Computed values

When monoclinic Hf9BaN12 (C2/m) is calculated with r2SCAN+rVV10, the bulk elastic modulus is 140 GPa.
We ran r2SCAN+U on monoclinic Ti13Ca14H4O38 (Pm) and found that its bulk elastic modulus is 152 GPa.
We ran the study of adsorption in HSE06 (starting from r2SCAN's structures) on the (01-12) facet of rhombohedral TaHf4Sc3N8 (R-3m) and found that its E_ads(N) from HSE06 is -0.20 eV.
We ran r2SCAN on orthorhombic Pt5Sc (Cmmm) and found that its magnetic moment is 0.0 μB/atom.
When Zr2Si2AsTe (P4mm) is calculated with r2SCAN, the formation energy is -0.8 eV per atom.
We ran HSEsol on orthorhombic Al7Zn16Ag7Tl2Te32 (Cmm2) and found that its calculated energy gap is 0.9 eV.
We ran r2SCAN on hexagonal Y2Si3O9 (P63/mcm) and found that its elastic shear modulus is 42 GPa and its Young's modulus is 114 GPa.
When the (0001) facet of rhombohedral Ga10Ni17Ba3 (R-3m) (NM calculation) is calculated with r2SCAN, the surface energy σ is 0.8 J m-2.
When monoclinic BiNa3O4 (P2/c) is calculated with r2SCAN+rVV10, the bulk elastic modulus is 72 GPa.
We ran HSE06 on cubic Sn2NaKO3 (P213) and found that its calculated min. direct gap is 1.46 eV and its calculated energy gap including spin-orbit interaction is 1.32 eV.
We ran LDA on the (113) facet of tetragonal Sn2Pd2TiSc (P-4m2) and found that its electron work function is 4.4 eV.
When monoclinic Pb4Al2Zr8YN4 (Pm) is calculated with PBEsol, the magnetic moment is 0.0 μB/atom.